Simulation summary

rev-vdW-DF2//r2SCAN+rVV10 run on Si(100)-(2×1), with one H on each dimer atom, reaction BCl3 → BCl2* + Cl*, 1.18 nm² cell (remark: not checked against measurements) finished: adsorbed-product state energy with respect to the isolated reactants (with annealing of the surface) = -0.17 eV
ωB97M-V/SMD//B3LYP-D4 run on the aqueous cleavage of the Si-Si bond of Si(SiH3)2(OH)-SiH3 (a cluster model of silicon) by HCl, 3 further explicit waters, etchant at 1 mol/L, its parts already together, direct path with no adduct (remark: this method missed its lab check) finished: effective activation Gibbs energy at 25 °C (maximum rise above the lowest preceding minimum, reactants included) = 120.3 kJ mol⁻¹, log10 of the reaction rate per bond in 1/s from the Eyring equation at 25 °C with the preassociated etchant complex at 1 M = -8.3